Task: estimate the r2SCAN+D3(BJ) result for monoclinic S5Se3Ti2Zr2 (Cm).
Answer: mean distance from Se to its 3 nearest neighbours 2.630 Å

Q: What does DFT (PBEsol) give for triclinic Ga2MgSe3Te (P1)?
A: The mean distance from Se to its 3 nearest neighbours is 2.483 Å.

Task: estimate the r2SCAN+D3(BJ) result for monoclinic S5SeSn4 (Pm).
Answer: mean distance from Se to its 3 nearest neighbours 2.709 Å and mean distance from S to its 3 nearest neighbours 2.680 Å

Q: What does hybrid DFT (HSE06) give for triclinic In3PSeTe3Zn (P1)?
A: The mean distance from Se to its 3 nearest neighbours is 2.584 Å.

Q: What does DFT (r2SCAN) give for triclinic Cs2KLa3Se3Te3 (P1)?
A: The mean distance from Se to its 3 nearest neighbours is 3.041 Å.